| crystal | symmetry | case | theory | remark | result |
|---|---|---|---|---|---|
| cubic TiRuRhIn | F$\bar{4}$3m, #216 | - | LDA | - | D(E) averaged from about 0.2 eV below to about 0.2 eV above E$_{F}$ 0.158 states/eV per atom; average electron speed at the Fermi level 3.392 10⁵ m/s |
| fluorite-type PtSn$_{2}$(311) surface | - | 3.9 Å thick | PBEsol | - | D(E) averaged from about 0.2 eV below to about 0.2 eV above E$_{F}$ 0.660 states/eV per atom |
| tetragonal TiWCr$_{2}$N$_{2}$(110) surface | P4mm, #99 | 8.3 Å thick | HSE06 | - | D(E) averaged from about 0.2 eV below to about 0.2 eV above E$_{F}$ 0.268 states/eV per atom |
| cubic Ir$_{3}$Rh(111) surface | Pm$\bar{3}$m, #221 | 13.2 Å thick | LDA | doubtful | D(E) averaged from about 0.2 eV below to about 0.2 eV above E$_{F}$ 1.163 states/eV per atom |
| CaRh2B2 | Fddd | (010) surface, 4.6 Å film | LDA | - | D(E) averaged from about 0.2 eV below to about 0.2 eV above E$_{F}$ 0.453 states/eV per atom |
| rhombohedral LaAu$_{4}$AgGa$_{2}$(11$\bar{2}$0) surface | R$\bar{3}$m, #166 | 4.4 Å thick | HSEsol | doubtful | D(E) averaged from about 0.2 eV below to about 0.2 eV above E$_{F}$ 0.545 states/eV per atom |
| tetragonal NbNi$_{2}$Al$_{3}$(110) surface | P4/mmm, #123 | 6.0 Å thick | PBEsol | - | D(E) averaged from about 0.2 eV below to about 0.2 eV above E$_{F}$ 0.651 states/eV per atom |
| Ta5NbMo6 | Immm | (001) surface, 20.3 Å film | HSE06 | - | D(E) averaged from about 0.2 eV below to about 0.2 eV above E$_{F}$ 0.595 states/eV per atom |